Computed values

## Zn2NiCoZr2Sc2 [I4mm]
WC results
density of states within about 0.4 eV of the Fermi energy: 0.830 states/eV per atom

## Al2Ga4Sb3P3 [P3m1]
HISS results
average volume per atom: 24 Å³/atom

## Sn2Co2ZrLa [P-3m1]
HSE06 hybrid DFT results
average volume per atom: 21 Å³/atom

## ordered ScAs0.25Sb0.75 [Cmmm]
r2SCAN+SOC results
formation enthalpy: -1.2 eV/atom

## ordered GaI0.5Cl0.5Br2 [P1]
r2SCAN+rVV10 results
remark: doubtful: it includes the strain energy of another functional's geometry
formation enthalpy: -1.1 eV/atom

## tetragonal zircon VBiO4 [I4_1/amd]
DFT-LDA results
calculated VBM–CBM gap: 2.5 eV

## LaKSTe [R3m]
HSE06 hybrid DFT results
calculated VBM–CBM gap: 2.4 eV

## HfSeH2 [Pmn2_1], +2% uniaxial strain along [100]
r2SCAN meta-GGA results
lowest zone-center optical phonon frequency (negative if imaginary): 55.35 cm^-1